r²SCAN gives the (1 1 4) face of tetragonal Ir₄Ni₃Ta (space group I4/mmm) a surface energy of 2.35 J/m2.